near-interface Si dangling bond with two O and one Si back-bonds at SiO₂ on Si(111), 1.4 Å into the amorphous SiO2 from interface 1, total charge 0, reaction: Si• + H2 → Si-H + H by r²SCAN+rVV10 (remark: one path at one site in one model; the released atom ends up bonded, not free; an end point may not be fully relaxed; more than one step, with one saddle converged; the same calculation in HSE06 missed its lab check) → ΔE‡ (forward) 0.54 eV
an O vacancy near the interface of amorphous Al2O3 on amorphous InGaZnO4, 1.6 Å into the amorphous InGaZnO4 from interface 2, total charge +2, reaction: H in the O vacancy + H on a nearby anion → the vacancy + H2 by DFT-HSE06 (remark: one path at one site in one model; the reactants have a lower arrangement; not checked against measurements) → ΔE‡ (forward) 1.27 eV
a Si dangling bond (backed by two Si and one O) near the interface of HfO2/SiO2 on Si(001), 0.6 Å into the Si from interface 1, the upper (001) face of Si against SiO2, total charge 0, reaction: Si-H + HCl → Si-Cl + H2 by HISS (remark: one path at one site in one model; not checked against measurements) → ΔE‡ (forward) 2.68 eV
S vacancy near the interface of a-Al₂O₃ on ML MoS₂, 1.5 Å into the monolayer MoS2 from interface 1, total charge +1, reaction: H in the S vacancy → the vacancy + H on a nearby anion by HSE06+D3(BJ) (remark: one path at one site in one model; an end point may not be fully relaxed; not checked against measurements) → ΔE‡ (forward) 1.81 eV
dangling bond on Si back-bonded to one Ge, one O and one Si near the interface between SiO₂ and Si₀.₅Ge₀.₅(001) strained to the Si lattice, 0.7 Å into the Si0.5Ge0.5 from interface 2, total charge 0, reaction: Si• + H2O → Si-OH + H by DFT-r2SCAN (remark: one path at one site in one model; the released atom ends up bonded, not free; not checked against measurements) → ΔE‡ (forward) 0.11 eV
V_O near the a-HfO₂/a-Al₂O₃ interface, 0.9 Å into the amorphous Al2O3 from interface 1, total charge 0, reaction: the O vacancy + H2 → 2 H on its cations by DFT-r2SCAN (remark: one path at one site in one model; not checked against measurements) → ΔE‡ (forward) 0.15 eV
a Ge dangling bond (backed by two Ge and one O) near the interface of GeO2 on Ge(001), 0.9 Å into the Ge from interface 1, total charge 0, reaction: Ge• + H2O → Ge-OH + H by r²SCAN+rVV10 (remark: one path at one site in one model; the released atom ends up bonded, not free; an end point may not be fully relaxed; more than one step, with one saddle converged; the path dips below its start; not checked against measurements) → ΔE‡ (forward) 1.59 eV
threefold-coordinated C atom (Si_3≡C•) near the interface of SiO₂ on polar 4H-SiC faces, 0.8 Å into the 4H-SiC from interface 2, the C face, (000-1), of 4H-SiC against SiO2, total charge 0, reaction: C• + H2 → C-H + H by r²SCAN+rVV10 (remark: one path at one site in one model; the same calculation in HSE06 missed its lab check) → ΔE‡ (forward) 0.65 eV, reverse barrier 0.45 eV, energy of reaction (final minus initial state) 0.20 eV